Simulation summary

Calculations on thermal, non-plasma ALD of ruthenium films on Ru(10-15) from Ru(cymene)(chd), O3 and H2 in sequence (doses: 10 Pa for 2 s then 100 Pa for 10 s then 100 Pa for 10 s, with 5 s purges, chd: 1,3-cyclohexadiene, cymene: p-cymene) with a mean-field microkinetic model on RPBE//rev-vdW-DF2 (worse than guessing on published processes) (remark: this model missed its lab check; every site acts as a step edge in the model; the precursor already loosens a ligand as it lands; the model has no sink for the precursor's carbon, so any that stays limits growth; self-limited growth; not yet steady) yield a net Ru GPC at 100 °C of 6.8 atoms/nm².
Calculations on thermal ALD of RuSi on Ru/Si-terminated CsCl-type RuSi(110) from Ru(Me-amd)2(CO)2, then SiH4 (doses: 10 Pa for 2 s then 100 Pa for 10 s, with 5 s purges, Me-amd: N,N'-dimethylacetamidinate) with a mean-field microkinetic model on r2SCAN+rVV10//rev-vdW-DF2 (worse than guessing on published processes) (remark: this model missed its lab check; growth from the precursor alone may be false; the model has no sink for the precursor's carbon, so any that stays limits growth; saturation is unsure, as dense layers rebuild the surface; no growth of RuSi, with solid Si3N4 favoured; that may be false, as this functional puts deposition too far uphill) yield a net Ru GPC at 400 °C of 0.087 atoms/nm² and a net Si GPC at 400 °C of 0.13 atoms/nm².